First-principles data

compound  space group  case  functional  remark  result
Ba8SbP4  F-43m  -  r2SCAN+rVV10  -  number of 5p electrons per barium atom in filled states 6.0; occupied Ba 5p band center relative to the valence band maximum -13.53 eV; number of 5s electrons per antimony atom in filled states 1.8; occupied Sb 5s band center relative to the valence band maximum -7.62 eV; number of 5p electrons per antimony atom in filled states 4.9; occupied Sb 5p band center relative to the valence band maximum -0.73 eV
Sr3Al2Sn2  Immm  holes  r2SCAN+SOC  The undoped crystal's own electrons and holes change the coefficient by 10 μV/K or more up to 10²¹ per cm³ at 300 K, up to 10²¹ at 600 K and up to 10²¹ at 900 K, and the second set's often at heavier doping and lower temperature too. Those values, of which some even have their sign reversed, hang on the overlap, and on giving electrons and holes the same relaxation time. r2SCAN can close a real gap. HSE06 gives these bands no gap  thermoelectric power (TEP) at 300 K with doping of 1e+20 per cubic centimetre -3 μV/K
Hf₂Fe₃Pt  P6₃/mmc  -  DFT (r2SCAN)  -  EFG Vzz (Pt) 3.81 ×10²¹ V/m²; EFG asymmetry parameter η at the Pt site 0.00
Ta₃Sc gate on amorphous SiO₂  -  -  DFT (r2SCAN)  a learned potential made the glass; the effective work function missed its lab check  unrelaxed work of separation 2.877 J/m^2
CoMn₂Ti₂S₈  C2/m  -  r2SCAN+SOC  -  magnetic anisotropy constant K 0.0082 MJ/m³; magneto-crystalline anisotropy energy E_MCA 0.0039 meV per magnetic atom; μ₀H_a 0.045 T; magnetic hardness parameter κ 0.22; theoretical (BH)_max 15 kJ/m³
K₂B₂S₇  C2/c  valence-band holes  r2SCAN+SOC  -  peak thermoelectric power factor per relaxation time at 300 K 5.2 ×10¹⁰ W/(m K² s); peak thermoelectric power factor per relaxation time at 600 K 8.7 ×10¹⁰ W/(m K² s); peak thermoelectric power factor per relaxation time at 900 K 11 ×10¹⁰ W/(m K² s)
LuCoO₂  R3̄m  -  r2SCAN+U shifted to the HSE06 gap  -  direct optical absorption coefficient α at λ = 589 nm 4.7 per μm
RhSbS₃  Pnma  sulfur-on-antimony antisite  hybrid DFT (HSE06)  further charges may be stable  (+1/-1) CTL above the VBM 0.09 eV; (+1/-1) CTL below the CBM 1.15 eV
Ag₂CdSiTe₂Se₂  Fmm2  -  r2SCAN+rVV10  -  root-mean-square displacement of Ag along one axis at 298 K 0.209 Å; root-mean-square displacement of Cd along one axis at 298 K 0.167 Å; root-mean-square displacement of Si along one axis at 298 K 0.114 Å; root-mean-square displacement of Te along one axis at 298 K 0.150 Å; root-mean-square displacement of Se along one axis at 298 K 0.142 Å
TiVWMn  F4̄3m  -  DFT (r2SCAN)  -  energy width of the spin-wave spectrum 322 meV
barytocalcite Ba₀.₅Ca₀.₅CO₃  -  300 K  DFT (r2SCAN)  -  lattice thermal conductivity along the b axis within a single 100 nm grain 1.6 W/(m K); c-axis lattice thermal conductivity of a single 100 nm grain 0.99 W/(m K)
Bi₂CuScS₅  Cmc2₁  -  DFT (r2SCAN)  -  polaronic hole mass 1.5 m₀
amorphous Ti0.7Si0.3O2 on 4H-SiC  -  -  DFT (r2SCAN)  a learned potential made the glass  insulator density 2.544 g/cc; optical dielectric constant of the insulator 3.260
rhombohedral BiAlO3  R3c  Sn on Bi's site, in the growth that favours it most  r2SCAN with HSE06 band edges  -  formation energy (charge +1, Fermi level at VBM) -0.49 eV
ScCoSn  P-62m  -  r2SCAN+SOC  -  orbital moment μL of Sc for b-axis magnetisation -0.006 μB
Mg₂Ir₂In  Immm  -  DFT (r2SCAN)  -  magnitude of the Ir quadrupole coupling constant 555 MHz; Ir NQR frequency ν_NQR (highest line) 282 MHz
NbV₂Pt₉  P4/mmm  -  DFT (r2SCAN)  -  EFG Vzz (V) 0.20 ×10²¹ V/m²
Ba₃HfF₁₀  Cmcm  substitutional niobium impurity at the hafnium site  r2SCAN with HSE06 band edges  -  (+1/0) CTL above the VBM 5.20 eV; (+1/0) CTL below the CBM 3.75 eV; (0/-1) CTL below the CBM 1.45 eV
MoN on c-BN(110)  -  -  DFT (r2SCAN)  -  areal energy density of the interface 2.22 J/m^2
EuPt2  Fd-3m  -  DFT (r2SCAN)  -  EFG Vzz (Pt) -24.4 ×10²¹ V/m²; EFG asymmetry parameter η at the Pt site 0.00
La3AgSnS7  P63  electrons  HSE06+SOC  -  peak thermoelectric power factor per relaxation time at 300 K for a thermopower magnitude of 100 μV/K or more 13 ×10¹⁰ W/(m K² s)
CoRhSb2  P-3m1  -  DFT (r2SCAN)  The state that began with all its spins parallel has lost its moments, and lies 6.3 meV per spin above this order in r2SCAN, which is far less than parallel spins do in the model. So its spins don't follow the model, and none of these values can be relied on  Weiss constant θ -201 K
Ca₃Al₂Ge₂  Immm  valence-band holes  HSE06+SOC  -  thermoelectric power (TEP) at 900 K with doping of 1e+20 per cubic centimetre -4 μV/K
BaZrO₃  I4/mcm  substitutional niobium impurity at the zirconium site  r2SCAN with HSE06 band edges  further charges may be stable  (+1/0) CTL above the VBM 3.84 eV; (+1/0) CTL below the CBM 0.86 eV
MnPt₂Au  I4/mmm  -  DFT (r2SCAN)  -  EFG Vzz (Au) -11.5 ×10²¹ V/m²; EFG asymmetry parameter η at the Au site 0.00; magnitude of the Au quadrupole coupling constant 152 MHz; Au NQR frequency ν_NQR (highest line) 76.1 MHz
HfNiIr  Cmcm  -  DFT (r2SCAN)  -  EFG Vzz (Ir) -19.4 ×10²¹ V/m²; EFG asymmetry parameter η at the Ir site 0.33; magnitude of the Ir quadrupole coupling constant 383 MHz; Ir NQR frequency ν_NQR (highest line) 195 MHz
cubic Na₂Se(111)/rhombohedral GeSb₂Te₄(0001) heterostructure  -  -  r2SCAN+rVV10 with HSE06 band edges  this method missed its lab check  CBM of Na₂Se relative to GeSb₂Te₄ 2.13 eV
Ti5CoGa4  P4/mmm  -  r2SCAN+SOC  -  mL(Co) with spins along the a direction 0.039 μB
Ti₃PtC  Imma  -  DFT (r2SCAN)  -  EFG Vzz (Pt) -10.4 ×10²¹ V/m²; EFG asymmetry parameter η at the Pt site 0.24
ordered MgTe₀.₅Se₀.₅  I4̄2d  substitutional manganese impurity at the magnesium site, in the growth environment that most promotes this defect  r2SCAN+rVV10 with HSE06 band edges  further charges may be stable  defect formation enthalpy with the Fermi energy at midgap 0.17 eV
CaMnPdAs₂  I4̄m2  -  r2SCAN+SOC  -  magneto-crystalline anisotropy energy E_MCA -0.12 meV per magnetic atom
V₃Cr₁₃  Amm2  -  r2SCAN+SOC  -  magnetic anisotropy constant K 0.0004 MJ/m³; magneto-crystalline anisotropy energy E_MCA 0.00 meV per magnetic atom